Simulation summary

crystal	space group	case	method	remark	result
Si-terminated ZrSi2(021) slab with Cu substituted at one Si site 5.3 Å below the surface	-	axes c < a < b	BEEF-vdW on rescaled rev-vdW-DF2 geometries	the same calculation in rev-vdW-DF2 missed its lab check on pure metals	substitution energy E_sub (Cu on the Si site, elemental solid reference states) 0.97 eV
atomic F adsorbed on α-cristobalite SiO2(101) with 2.4 OSiMe3 and 2.4 OH per nm²	-	coverage 0.61 per nm², reacted: on 1 Si, CH3 came loose from the slab, and in the surface 1 Si-C bond opened	rev-vdW-DF2//r2SCAN+rVV10	not checked against measurements; one of several forms of this termination; other products may be lower	reactive adsorption energy E_ads vs. gas-phase adsorbate (more negative = stronger binding) -3.56 eV
clean W(110) single-crystal surface	-	ordered monolayer of the phosphonic acid C10H6F17O3P (R-PO(OH)2 → RPO3H* + ½ H2, R = 1H,1H,2H,2H-perfluorodecyl), Γ = 2.36 molecules nm⁻², 1/cell	r2SCAN+rVV10 on rev-vdW-DF2 geometries	not checked against measurements	energy of reaction per attached molecule starting from the unfunctionalised substrate and the gas (negative if downhill) -3.42 eV; bare-surface work function Φ0 5.01 eV
a shorted capacitor of polar (Pca21) Hf0.5Zr0.5O2 (001) between Ti-ended TiN(111) electrodes	-	8 cation planes thick, ordered alloy, rock-salt TiN strained to fit the film, abrupt single-domain model, polarization counted from cubic fluorite, with 1 O added for each outermost cation at its top interface	RPBE on r2SCAN+rVV10 geometries	not checked against measurements; a band edge is near the Fermi level in r2SCAN+rVV10, so carriers may spill into the film; such voltages were far off in lab checks, mostly with the wrong sign	(φn^top − φn^bottom)/e at zero displacement field 0.26 V
clean (110) facet of Mo	-	reaction AlEt3 → C6H14Al* + H* (by C-H scission; AlEt3 = triethylaluminium), slab cell with a surface area of 1.12 nm²	RPBE//r2SCAN+rVV10	not checked against measurements	reaction energy to the adsorbed products relative to the separated reactants (annealed surface) -1.35 eV
amorphous Al2O3 with 7.2 OH per 100 Å² of surface	-	reaction phenol → OPh* + H* (by O-H scission), slab cell with a surface area of 1.11 nm²	HSE06-D3(BJ)//r2SCAN+rVV10	r2SCAN+rVV10 missed its lab check on barriers; a lower path may exist; one patch of a glass that a learned potential made; the slab has a lower form	energy of the transition state with respect to the separated reactants -0.52 eV
amorphous HfO2 with 6.7 OH per 100 Å² of surface	-	reaction [C4H9S]* + HfCl4 → Cl* + [C4H9S]HfCl3 at a full inhibitor layer of butanethiol (bound by BuSH + OH* → C4H9S* + H2O; 3.3 per nm²), less one molecule per cell,, 1.19 nm² supercell, gas pressure 10 Pa	transition-state theory on optB88-vdW//r2SCAN+rVV10	not checked against measurements; from a constrained structure, not a true saddle; one patch of a glass that a learned potential made; the constraint may raise the top; with estimated vibrations	lg(k/s⁻¹) for the reaction starting from the adsorbed state, 250 °C 5.4
zinc-blende indium(III) phosphide	-	interstitial Pd atom	HSE06 hybrid DFT	a lower state may be missing; less sure for a partly filled d or f shell; this method missed its lab check	E(+1/0) - E_VBM 0.14 eV; donor ionization energy (+1/0) 1.27 eV
the aqueous cleavage of the Si-Ge bond of Si(GeH3)2(OH)-GeH3 (a cluster model of SiGe) by OH⁻	-	3 further explicit waters, etchant at 1 mol/L, associative path	PBE0-D3(BJ)/SMD//B3LYP-D4	this method missed its lab check; the change with temperature is unreliable; ωB97M-V's barriers for Ge and SiGe are far above those from measured etch rates	log10(k_Eyring/s⁻¹) per bond at 80 °C with 1 mol/L etchant 2.9
non-crystalline Ga-Zn oxide of metal composition Ga:Zn = 5:1	-	O atom (bonded to 3 Ga at 1.84 to 1.92 Å), pristine structure from quench run 2	r2SCAN with semicore states	such values missed their lab check; a learned potential made the glass	¹⁷O quadrupolar coupling constant C_Q 5.28 MHz
N dangling bond bonded to two Si, close to the interface of Si3N4 on (001) Si	-	3.0 Å into the amorphous Si3N4 from interface 1, total charge 0, reaction: N• + H2 → N-H + H	r2SCAN+rVV10	one path at one site in one model; the released atom ends up bonded, not free; an end point may not be fully relaxed; not checked against measurements	reverse reaction barrier 1.05 eV
Si(100)-(2×1) surface with every surface dimer terminated by one H per atom	-	etch step (*O)2(*SiH)SiF + HF(g) → (*O)2SiF2 + *SiH2 (HF breaking the Si-Si dimer bond; O inserted in two of its back bonds), A = 1.18 nm² per surface cell	r2SCAN+rVV10	this method missed its lab check on barriers	activation barrier relative to the adsorbed state 1.53 eV; ETS − E_separated reactants 1.24 eV; activation energy of the reverse reaction 3.23 eV
low-density amorphous InGaZnO4 (5.53 g/cm³)	-	O atom (neighbours Ga at 1.91 Å (which has 4 O), Zn at 1.98 Å (4 O), Zn at 2.06 Å (4 O), In at 2.27 Å (5 O); 2.33 Å from the defect) at an O vacancy (charge +2; the missing O was bonded to 1 Ga and 2 Zn; nearest metals Zn at 2.2 Å, Ga at 2.3 Å, Zn at 2.5 Å, Zn at 3.1 Å and Ga at 3.7 Å)	HSE06 ΔSCF on r2SCAN geometries	not checked against measurements; a learned potential made the glass; without the cell's charged background, about 0.2 eV higher per unit of positive charge	O 1s core-level binding energy shift relative to the O average in the defect-free film 1.00 eV
isolated system of one neutral lithium atom and one neutral antimony atom	-	lowest state found, head-on (180° c.m. scattering), c.m. energies	scalar-relativistic PBE0	not checked against measurements	closest-approach distance at 1000 eV 0.3344 angstrom; closest-approach distance at 3000 eV 0.202 angstrom
polar orthorhombic (Pca21) ZrO2 with Y on 6.25% of the cation sites and compensating vacancies on 1.56% of the O sites	-	clamped to the polar phase's (111) plane at +2% biaxial strain, in its own lowest orientation, one quasi-random Zr30Y2O63 cell	r2SCAN+rVV10	-	cell volume per cation 34.99 Å^3; mean in-plane stress (tensile positive) 5.8 GPa
gas-phase reaction SiH3(NsBu2) + HF → SiH2F(NsBu2) + H2	-	-	ωB97M(2)//PBE0-D3(BJ)	not checked against measurements; the barrier from the reactants' complex may be much higher	enthalpy of activation at 298 K (one step, relative to separated reactants) 112.1 kJ mol⁻¹
Ru(0001), with a quarter layer of O in hcp hollows (2×2)	-	Ti atom (in Cl3Ti; bonded to 3 Cl, and to 2 O and Ru of the surface) of the adsorbed product of the step TiCl4 → TiCl3* + Cl*, coverage 0.99 per nm²	RPBE ΔSCF on r2SCAN+rVV10 geometries	its lab check passed, but had no case like this; its calibration, in a metal, may not carry over; the product may have lower forms; less sure for a transition metal in a compound	binding energy of the Ti 2p3/2 photoemission line (zero at the Fermi level, calibrated using one measured line) 455.43 eV
aqueous-phase [Ni(CH2N5)(OH)(H2O)4]	-	octahedral, triplet, ligand bound by 1 ring N; ligand, in any protonation state: 5-aminotetrazolate	ωB97M-V/SMD//B3LYP-D4 with no outer waters	-	Ni charge in Knizia's intrinsic atomic orbital scheme 1.37 e; intrinsic atomic orbital charge on the 5-aminotetrazolate ligand -0.78 e; average H2O ligand charge (IAO) 0.06 e; net IAO charge on coordinated hydroxide -0.81 e; max q_IAO(H) 0.427 e; spin population on Ni 1.77
tantalum metal	Im-3m	compressive loading in the [110] direction, uniaxial stress state	r2SCAN meta-GGA	-	volumetric strain (expansion positive) under 0.8% compressive strain -0.2 %; volumetric strain (expansion positive) under 2% compressive strain -0.6 %; volumetric strain (expansion positive) under 4% compressive strain -1.0 %; volumetric strain (expansion positive) under 6% compressive strain -1.2 %; volumetric strain (expansion positive) under 8% compressive strain -1.3 %; volumetric strain (expansion positive) under 10% compressive strain -1.3 %
an SnS-type monolayer of SnTe	-	in a form with the polar displacement along the diagonal, on its own relaxed lattice	r2SCAN+rVV10	not checked against measurements	total-energy difference E − E(polar) 3.05 meV per 4-atom cell
IrF6 + Al(C2H5)3 → Ir(C2H5)F5 + Al(C2H5)2F (gas-phase ligand exchange)	-	-	transition-state theory with Eckart tunneling on ωB97M-V//ωB97X-D3(BJ)	not checked against measurements; in ωB97M-V at 300 °C it's limited by collisions, so only an upper bound; overstated, as the saddle lies below the reactants; the pair may be trapped as a complex; strong spin-orbit coupling is left out	log10(k∞/k_coll) at 100 °C 0.0; log10(k∞/k_coll) at 200 °C 0.0; log10(k∞/k_coll) at 300 °C 0.0; log10(k∞/k_coll) at 400 °C 0.0
interstitial H at the Σ3 (112)[1-10] symmetric tilt grain boundary in fluorite CoSi2	-	2.89 at/nm² of solute	r2SCAN meta-GGA	the solute changed the boundary's structure	nearest-neighbor H-Co distance (shortest) 1.53 angstrom; nearest-neighbor H-Si distance (shortest) 1.73 angstrom; H solute Bader net charge -0.43 e; additional expansion perpendicular to the boundary plane vs. the clean boundary 0.06 angstrom
a (111) superlattice of perovskite SrTiO3 and BaTiO3	-	3 and 1 cation planes in turn, stress-free, space group Cm	DFT (PBEsol)	not checked against measurements; its symmetry isn't settled	ω_min of the optical phonons at Γ (40-atom cell, nonanalytic term excluded) 6 cm⁻¹; highest Γ-point optical phonon frequency (40-atom cell, without LO-TO splitting) 816 cm⁻¹
the reaction Hf(NH)Br2* → HfBr2* + NH* on Hf/N-terminated HfN(100)	-	-	optB88-vdW//rev-vdW-DF2	the same calculation in rev-vdW-DF2 missed its lab check; the program warned about an electronic state	intrinsic activation energy of the surface step, from the adsorbed reactant 2.02 eV
AlN(10-10), with one NH2 on each top Al and one H on each top N	-	surface N atom (bonded to H and Al, and to Al of the adsorbate; accepting an H bond from N; 0.2 Å below the adsorbate-free surface's top heavy atom) beside the adsorbed product of the step N-H* + N-AlMe2* → (N)2AlMe* + CH4 (earlier: AlMe3 monomer binds at N-H and loses Me as CH4), coverage 1.08 per nm²	r2SCAN ΔSCF on r2SCAN+rVV10 geometries	its lab check passed, but had no case like this; the product may have lower forms	N 1s XPS peak position on a binding-energy scale zeroed at the adsorbate-free surface's vacuum level and calibrated with one measured line 400.75 eV; N 1s relative binding energy (substrate line set to zero) -0.12 eV; initial-state contribution to the N 1s core-level shift relative to the substrate peak -0.52 eV; final-state component of the N 1s CLS (referenced to the substrate line) 0.40 eV
monoclinic gallium(III) oxide	-	O-site N, 3-coordinate O site, mean O–Ga bond length 1.87 Å, spin-only moments 1 μB (charge 0) and 0 μB (charge -1), charge -1 in a higher-lying local minimum	DD-r2SCAN	the host also self-traps holes; such values missed their lab check	vertical PL energy, valence band hole captured by the defect at q = -1 2.70 eV; vertical hole photoionization energy of the defect in charge state 0 5.01 eV
polar orthorhombic zirconium dioxide	-	Zr-site Mo	r2SCAN meta-GGA	-	Bader charge of the Mo atom in charge state +2 2.87 e; Bader charge of the Mo atom in charge state +1 2.62 e; Bader charge of the Mo atom in charge state 0 2.33 e; Bader charge of the Mo atom in charge state -1 1.96 e; Bader charge of the Mo atom in charge state -2 1.64 e; Bader charge of the Mo atom in charge state -3 1.27 e
otherwise H-covered 4H-SiC(11-20)	-	reaction H2(g) + Cl* → H* + HCl(g) (exchange with a surface group; the two bonds swap partners) at a surface Si atom, H bonded to a neighbouring C, A = 1.07 nm² per cell	ωB97M-V//r2SCAN+rVV10 with a CCSD(T) cluster correction	not checked against measurements	precursor-state adsorption energy before reaction (negative = bound) -0.07 eV; reaction energy ΔE, separated reactants → separated products 0.96 eV; reaction energy from separated reactants to adsorbed products, before desorption 0.80 eV; energy of desorption of the gaseous product 0.15 eV
the (332)[1-10] symmetric tilt grain boundary in θ-CuAl2	-	-	r2SCAN meta-GGA	not checked against measurements; may include another fault beside the boundary	GB energy 0.221 J m⁻²; excess volume per unit interface area 0.11 angstrom
Hf on Zr's site in free-standing monolayer 1T-ZrSe2	-	-	r2SCAN+rVV10 + spin-orbit coupling	such values missed their lab check	E(+2/0) - E_VBM -0.88 eV; E_CBM - E(+2/0) 1.56 eV; (+2/0) transition level referenced to vacuum -6.71 eV
Pt on Mo's site in free-standing monolayer 2H-MoS2	-	-	HSE06 hybrid DFT	-	thermodynamically stable charge state with the Fermi level at mid-gap 0.00 e; maximum stable charge state 1 e; most negative stable charge state -1 e
ZnPd5P	P4/mmm	r2SCAN lattice parameters and atomic positions	LAK	-	areal ballistic conductance for transport normal to the (001) plane 0.540 ×10¹⁵ S/m²; areal ballistic conductance for transport normal to the (100) plane 0.420 ×10¹⁵ S/m²; areal ballistic conductance for transport normal to the (110) plane 0.462 ×10¹⁵ S/m²; areal ballistic conductance for transport normal to the (101) plane 0.484 ×10¹⁵ S/m²; areal ballistic conductance for transport normal to the (111) plane 0.487 ×10¹⁵ S/m²